Calculated properties

| compound | symmetry | theory | mean Bader charge (Ca) [e] | mean Bader charge (Mg) [e] | mean Bader charge (Bi) [e] | mean Bader charge (N) [e] |
|---|---|---|---|---|---|---|
| Ca2MgBiN | P4/mmm | DFT (r2SCAN) | 1.38 | 1.59 | -2.10 | -2.25 |